First-principles data

| compound | symmetry | case | method | remark | ΔE_sub [eV] |
|---|---|---|---|---|---|
| NbReSi | P31m, No. 157 | silicon-site germanium (6-fold site), 1 in every 9 substituted | PBE | - | 1.1 |
| Sn3S2Se4 | Cm | Sb substituting for S (site 1 of 2), 1 in 6 | PET-MAD-S 1.6+D3(BJ) (machine-learned potential) | - | 2.0 |
| CaCeZr2O7 | Imma, No. 74 | zirconium-site antimony (site 2 of 2), 1 in every 8 substituted | PBE | - | 5.1 |
| InGaN2 | P-4m2, No. 115 | indium-site tin, (001) biaxial strain ε_∥ = -0.5% (ordered-cell indexing), 1 of 8 sublattice sites | PBE+D3(BJ) | doubtful: it includes the strain energy of another functional's geometry | 0.6 |
| GaAl3O6 | R3 | Sn substituting for Al (site 3 of 3), 1 in 12 | PBEsol | doubtful: it includes the strain energy of another functional's geometry | 7.2 |
| B5P3As2 | Imm2, No. 44 | phosphorus-site germanium (site 2 of 2), 1 in every 9 substituted | WC | doubtful: it includes the strain energy of another functional's geometry | 1.9 |
| BaHg | Pm-3m, No. 221 | mercury-site cadmium, 1 in every 16 substituted | PBE+D3(BJ) | - | 0.5 |
| lautite (CuAsS) | Pnma, No. 62 | arsenic-site aluminum, 1 in every 8 substituted | PBE | - | -0.4 |
| NaAlSTe | Pmm2 | Sb substituting for Te, 1 in 8 | PBEsol | - | 0.9 |
| TiSnS4 | P2/m, No. 10 | tin-site gallium, 1 in every 4 substituted | PET-OMat-S (machine-learned potential) | doubtful: it includes the strain energy of another functional's geometry | 0.4 |
| BaHfAl4 | F-43m | Zr substituting for Hf, 1 in 4 | PET-OMat-S (machine-learned potential) | - | -0.5 |
| Sn2Se3S | - | tin-site aluminum (next to 6 Se) in a sheet, 1 in every 12 substituted | PET-OMat-S (machine-learned potential) | - | -0.7 |
| MgO | I4/mmm, No. 139 | oxygen-site fluorine, -1.2% (001) epitaxial strain, dopant fraction 1/16 | SevenNet-l3i5 (machine-learned potential) | - | 1.8 |
| Pb2Bi2Te5 | P-3m1, No. 164 | lead-site aluminum, 1 in every 8 substituted | r2SCAN+rVV10 | - | 0.4 |
| Si5C2Ge3 | C2 | P substituting for Ge (site 1 of 2), 1 in 9 | PBE | - | 0.6 |
| LiBaF3 | Pm-3m, No. 221 | lithium-site cobalt, 1 in every 8 substituted | MS2 | doubtful: it includes the strain energy of another functional's geometry | 4.8 |
| Al2Cu | Immm, No. 71 | aluminum-site tin, 1 in every 18 substituted | PET-MAD-S 1.6 (machine-learned potential) | - | 1.1 |
| alpha-SnO | P4/nmm, No. 129 | tin-site gallium, 1 in every 16 substituted | r2SCAN | doubtful: it includes the strain energy of another functional's geometry | 0.4 |
| SnSi5Ge6 | Pmm2 | Sb substituting for Ge (site 4 of 4), 1 in 12 | PBE | doubtful | 0.7 |
| TaNbC2 | P-6m2, No. 187 | niobium-site vanadium, 1 in every 8 substituted | MACE-MPA-0 (machine-learned potential) | - | 0.3 |
| Ge3Si | P3m1 | As substituting for Si, 1 in 9 | PBEsol | - | 0.4 |
| InAlP2 | P1, No. 1 | aluminum-site lead (site 4 of 4), 1 in every 8 substituted | PET-OMat-S+D3(BJ) (machine-learned potential) | - | 2.2 |
| In2BrI | Amm2, No. 38 | bromine-site chlorine, 1 in every 6 substituted | PBE | doubtful | -0.1 |
| Nb4FeSi | P4/mcc, No. 124 | silicon-site gallium, 1 in every 4 substituted | PBE | - | 1.0 |
| C | Fd-3m | N substituting for C, 1 in 54 | PET-OMat-S (machine-learned potential) | - | 0.7 |
| ScTaFe2 | Fm-3m | Ni substituting for Fe, 1 in 16 | PBEsol | - | 0.2 |
| MgZn3S3Te | P3m1 | I substituting for Te, 1 in 4 | r2SCAN+D3(BJ)-ATM | doubtful: it includes the strain energy of another functional's geometry | 1.2 |
| HfTiS4 | Pc, No. 7 | sulfur-site chlorine (site 4 of 4), 1 in every 16 substituted | PBEsol | doubtful: it includes the strain energy of another functional's geometry | -0.4 |
| Ge2STe | Cm, No. 8 | germanium-site antimony (site 1 of 2), 1 in every 18 substituted | r2SCAN | doubtful: it includes the strain energy of another functional's geometry | 0.5 |
| RhAl2 | Fm-3m, No. 225 | aluminum-site nickel, 1 in every 16 substituted | revTPSS | doubtful: it includes the strain energy of another functional's geometry | 1.5 |
| Ba2Pd7Hg3O14 | C2/m | Pt substituting for Pd (site 4 of 4), 1 in 7 | WC | doubtful: it includes the strain energy of another functional's geometry | -0.2 |
| Al2PAs | R3m | Mg substituting for Al (next to 3 As and 1 P), under +0.5% of biaxial strain in the (0001) plane ({111} on the underlying cubic axes), 1 in 14 | PBE+D3 | - | 0.9 |